Computed values

compound	symmetry	case	method	remark	result
gas-phase dissociation PH2(iPr) → PH2 + iPr	-	-	r2SCAN-D4//ωB97X-D3(BJ)	not checked against measurements	dissociation energy at 0 K 2.50 eV
H-decorated Σ11 (113)[1-10] STGB of FCC Rh	-	interstitial dopant, areal concentration 8.35×10¹⁸ m⁻²	r2SCAN meta-GGA	-	nearest-neighbor H-Rh distance (shortest) 1.90 Å; H solute Bader net charge -0.10 e; segregation-induced normal expansion of the grain boundary, relative to the undecorated boundary 0.12 Å
Σ3 [1-10]((441)/(225)) asymmetric tilt GB of fcc Ag	-	-	r2SCAN meta-GGA	-	maximum interstitial hole radius (hole center to nearest nucleus) 2.18 Å
TMS-functionalized α-cristobalite SiO$_2$(101) with 2.4 O-TMS and 2.4 OH per nm²	-	O atom (in a molecule with no bond to the surface; bonded to C; accepting an H bond from O) of intact adsorbed acetic acid, surface concentration Γ = 0.61 nm⁻²	r2SCAN+rVV10	one of several forms of this termination; at best metastable, as a reacted form is lower	O-C bond distance 1.22 Å; acceptor···H separation in the H bond accepted from O–H 1.71 Å; perpendicular height above the outermost heavy atom of the adsorbate-free substrate -1.9 Å
CH$_2$C(CH)CH$_2$* → CH$_2$C(C)CH$_2$* + H* on Ru(10-11)	-	-	rev-vdW-DF2	not checked against measurements	reaction energy with each species adsorbed separately -0.55 eV
monoclinic ZrO2	P21/c	C on O's site, charge +1, spin 1/2, on the O site with 3 Zr at a mean 2.09 Å, about C1 symmetry, nucleus: Zr with 6 O at 2.08 to 2.26 Å and 1 C at 2.29 Å, 2.29 Å from the atom with the most spin	HSE06 hybrid DFT	this charge is never the stable one; the isotropic part is numerically unsure by about 3 MHz; the isotropic part lacks core polarization	smallest-magnitude principal value of the ⁹¹Zr hyperfine tensor -5.49 MHz; ⁹¹Zr hyperfine interaction tensor eigenvalue of second-largest magnitude -6.83 MHz; A(⁹¹Zr) principal value (largest in magnitude) -11.5 MHz
Zr5Sn3C	P63/mcm	r2SCAN structure	LAK	-	v$_F$ (Fermi-surface average) 3.15 ×10⁵ m/s
transition state in the aqueous cleavage of the Zr-O bond of Zr(OH)3-OZr(OH)3 (a cluster model of ZrO2) by water	-	3 further explicit waters, in pure water, hydrolysis; at this point: Zr-O breaks	ωB97M-V/SMD//B3LYP-D4	-	Zr-O Wiberg bond order (bond to the leaving group) 0.06; IAO net charge q(Zr) of the central atom 1.78 e; leaving-oxygen IAO charge -0.86 e
delta-Ni$_5$Ga$_3$	-	cell edges c, a, b in order of increasing length	r2SCAN + Boltzmann transport with electron-phonon scattering	this method missed its lab check	ρ$_a$(295 K), phonon-limited 11.4 micro-ohm cm; electron-phonon resistivity at 295 K along [010] 16.5 micro-ohm cm; phonon-limited electrical resistivity along c at 295 K 12.9 micro-ohm cm; phonon-limited electrical resistivity at 295 K from the direction-averaged conductivity 13.3 micro-ohm cm; phonon-limited electron mean free path at 295 K, calculated as ρλ divided by the phonon-limited resistivity 9.77 nm
amorphous 3:2:1 indium-gallium-zinc oxide	-	O atom (bonded to 3 Ga; to 1 In and 2 Ga without the defect; 3.52 Å from the defect) at interstitial H (charge -1; as a hydroxyl; nearest metals In at 2.6 Å, In at 2.7 Å, In at 2.9 Å, In at 2.9 Å and Ga at 3.2 Å)	HSE06 on r2SCAN geometries	such values missed their lab check; a learned potential made the glass; it may ionize in a larger cell; metals trap two of the electrons, and in HSE06 such forms are almost never as stable as charge +1; the sign means little, as η is near 1	C_Q(¹⁷O) -2.63 MHz
Pca2₁ HfO$_2$ with 6.25% Sr on cation sites, compensated by vacancies on 3.12% of O sites	-	Hf$_{30}$Sr$_2$O$_{62}$ SQS (one configuration), (001) film, in-plane strain 0% biaxial, single domain, long axis labelled 1, polarization axis labelled 3 with its sense taken from the fluorite parent	DFT-LDA	not checked against measurements	stiffness coefficient C44 90 GPa; stiffness coefficient C55 85 GPa; stiffness coefficient C66 115 GPa
gas-phase ion-pair formation e⁻ + InMe2(CH2tBu) → InMe2⁻ + CH2tBu⁺ (rearranged) + e⁻	-	-	B2GP-PLYP-D3(BJ)//ωB97X-D3(BJ)	not checked against measurements	thermochemical threshold E$_{th}$(0 K) 7.81 eV